Calculated properties

According to diffusion Monte Carlo on cohesion (with LDA's fixed nodes, against r2SCAN), Al3O3N (R-3m) has a ΔE_coh (DMC − DFT) of 0.01 eV/atom.

At the DFT-r2SCAN level, Ba3SrI8 (I4/mmm) shows an enthalpy of formation of -2.03 eV/atom.

According to AFQMC on cohesion (with the RPA's size correction), B1 MgTe has an AFQMC atomization energy per atom of 3.01 eV/atom and a ratio of the correlation contribution to the total cohesive energy of 40.8 %. Experimentally, MgTe (phase not stated) has a cohesive energy of 571 kJ/mol (heats of formation).

At the DFT-PBEsol level, testibiopalladite (PdSbTe) shows a ρ of 8.48 g cm⁻³, an energy above the lowest-energy combination of other phases of -26 meV atom⁻¹ and a density of states at the Fermi level of 0.44 per eV per atom.